DFT results

Compound, Space group, Theory, Bulk resistivity at room temperature [uOhm cm]
LaYPtCu, Amm2, DFT (PBEsol), 32.6